Simulation summary

We ran LDA on ZrNi4Sb2 (110) in P4_2/mnm (spin-paired calculation) and found that its work function is 4.6 eV. When FeCo2B (201) in Pnma is calculated with r²SCAN, the work function is 4.7 eV. We ran GGA-PBEsol on the (0001) surface of TlSnNb2S4 in P-3m1 and found that its work function is 6.0 eV. We ran r²SCAN on Y3Ni8Ge8 (118) in I4/mmm (spin-paired calculation) and found that its work function is 4.3 eV. We ran r²SCAN on YRh2 (10-10) in P6_3/mmc and found that its work function is 3.2 eV. When Ti7Tl2Ga2B8 (010) in Pmn2_1 is calculated with r²SCAN, the work function is 4.4 eV. When Ru2AlGe (110) in Fm-3m is calculated with r²SCAN, the work function is 4.7 eV. When LuIr2Ge2 (103) in P4/nmm is calculated with r²SCAN, the work function is 4.5 eV. We ran GGA-PBEsol on La2NiBi (101) in Pnma (spin-paired calculation) and found that its work function is 3.5 eV. We ran r²SCAN on the (001) surface of V4N5 in I4/m and found that its work function is 4.1 eV. When Ba3AgN (110) in Pm-3m is calculated with GGA-PBEsol, the work function is 2.2 eV. We ran r²SCAN on AgNi4O8 (130) in I4/m and found that its work function is 6.9 eV. When Hf4N (01-12) in P-3m1 is calculated with r²SCAN, the work function is 3.9 eV. When TiWRe2 (221) in Fm-3m is calculated with GGA-PBEsol, the work function is 4.3 eV. We ran r²SCAN on HfZrRu4Si2 (112) in P4/mmm and found that its work function is 4.1 eV. When Hf3Te4 (11-20) in P6_3/m is calculated with r2SCAN+rVV10, the work function is 4.0 eV. We ran r²SCAN on HfCuSi (101) in Pnma and found that its work function is 4.6 eV. When CrMnSi2 (100) in P2_1 is calculated with r2SCAN+rVV10, the work function is 4.3 eV. We ran r²SCAN on ScTiNiSi2 (112) in C2/m (spin-paired calculation) and found that its work function is 4.3 eV. When Pd6Au3In (20-25) in R-3m is calculated with r²SCAN, the work function is 5.1 eV. We ran r2SCAN+rVV10 on La2Th (031) in Immm and found that its work function is 3.5 eV. When the (110) surface of Ca3SbO in Pm-3m is calculated with r²SCAN, the work function is 3.0 eV. When BaThSbS (001) in P4/nmm is calculated with r2SCAN+rVV10, the work function is 1.9 eV. We ran r²SCAN on CaLaGe3 (010) in Cmcm and found that its work function is 2.3 eV. We ran r2SCAN+rVV10 on TiTe4 (110) in P4/mcc and found that its work function is 4.5 eV. We ran r²SCAN on the (101) surface of KPtGa6 in P4/mmm and found that its work function is 3.2 eV. We ran r²SCAN on ScSiSb (111) in P4/nmm and found that its work function is 4.5 eV. When Rh2ZnTe (331) in Fm-3m is calculated with r2SCAN+rVV10, the work function is 4.7 eV. When Th2Pd6B (111) in Fm-3m is calculated with r²SCAN, the work function is 3.9 eV. When the (211) surface of ScFeRh2 in Fm-3m is calculated with r²SCAN, the work function is 3.7 eV. When Sc2WOs3 (10-10) in P-3m1 is calculated with r²SCAN, the work function is 3.4 eV. When K2Ir2PtGe3 (010) in Cmcm is calculated with r²SCAN, the work function is 1.7 eV.